DFT-r2SCAN predicts that an In atom (bonded to 6 O; 3.70 Å from the defect) at interstitial H (charge -1; as H on metal; nearest metals In at 1.8 Å, In at 2.1 Å, Zn at 2.9 Å, In at 3.4 Å and In at 3.5 Å) in low-density a-InGaZnO4 (ρ = 5.53 g/cm³) (remark: not checked against measurements; a learned potential made the glass; usually not the lowest form at this charge; without the cell's charged background, about 0.2 eV higher per unit of positive charge; with the core hole its sign may differ) has an initial-state In 1s binding-energy shift (relative to its element's mean in the defect-free film) of 0.34 eV and an initial-state In 1s binding-energy shift (relative to the same atom without the defect) of -0.03 eV.